## orthorhombic NaNpO2(CO3) in Pmn21, No. 31, (010) facet, NaO2 termination above O
r2SCAN results
surface energy σ: 0.58 J/m2